Simulation summary

When the calcium manganese nitride Ca₃MnN₃ in P6₃/m is calculated with r2SCAN, the net spin moment is 0.00 μ_B/atom.
When KVP in P4/nmm is calculated with r2SCAN, the net spin moment is 0.00 μ_B/atom.
We ran r2SCAN on NaPtAs in P63/mcm and found that its net spin moment is 0.00 μ_B/atom.
We ran PBE on the La-Pt-In compound LaPtIn in Pnma and found that its net spin moment is 0.00 μ_B/atom.
We ran r2SCAN on the scandium aluminum silicide ScAlSi in Cmcm and found that its net spin moment is 0.00 μ_B/atom.
When the La-Ni-Ga compound LaNiGa in Pnma is calculated with r2SCAN, the net spin moment is 0.00 μ_B/atom.
When the Nb-Rh compound NbRh in P4/mmm is calculated with PBE, the net spin moment is 0.00 μ_B/atom.
When KBaCrF6 in F-43m is calculated with r2SCAN+U (remark: the magnetic order is undecided), the net spin moment is 0.00 μ_B/atom.
When EuSn(BO₃)₂ in R3̄ is calculated with r2SCAN (remark: the magnetic order is undecided), the net spin moment is 0.70 μ_B/atom.
When LiCaAlF₆ (LiCAF) is calculated with HSE06, the net spin moment is 0.00 μ_B/atom.
We ran r2SCAN+U on the strontium iron chromium oxide Sr₂Fe₄Cr₂O₁₁ in P1 and found that its net spin moment is 0.00 μ_B/atom.
We ran r2SCAN on the vanadium oxide V₇O₃ in C2/m and found that its net spin moment is 0.00 μ_B/atom.
We ran r2SCAN on the Sc-Mg-Au compound ScMg₄Au₃ in Pbam and found that its net spin moment is 0.00 μ_B/atom.
We ran r2SCAN+rVV10 on I₂O₃ in Cmcm and found that its net spin moment is 0.00 μ_B/atom.
When SmPt4In in F-43m is calculated with r2SCAN (remark: 4f moments left out), the net spin moment is 0.00 μ_B/atom.
When the potassium arsenide K₃As₇ in R3 is calculated with r2SCAN, the net spin moment is 0.00 μ_B/atom.
We ran r2SCAN+U+rVV10 on the cobalt molybdenum bromide Co₃Mo₂Br₁₂ in P31m and found that its net spin moment is 0.53 μ_B/atom.
We ran PBE on rock-salt CaTe in Fm3̄m and found that its net spin moment is 0.00 μ_B/atom.
We ran r2SCAN on Be₁₁C₄N₂ in C2/m and found that its net spin moment is 0.00 μ_B/atom.
We ran r2SCAN on the strontium rhenium germanide SrRe₂Ge₂ in I4/mmm and found that its net spin moment is 0.11 μ_B/atom.
We ran r2SCAN+rVV10 on BaTh₂TeSe₄ in Pmc2₁ and found that its net spin moment is 0.00 μ_B/atom.
When Cs2AgAs2O7 in Imm2 is calculated with r2SCAN, the net spin moment is 0.00 μ_B/atom.
When CrVO3F in P21 is calculated with r2SCAN+U, the net spin moment is 0.67 μ_B/atom.
We ran r2SCAN on antiperovskite Fe₃SnN and found that its net spin moment is 1.31 μ_B/atom.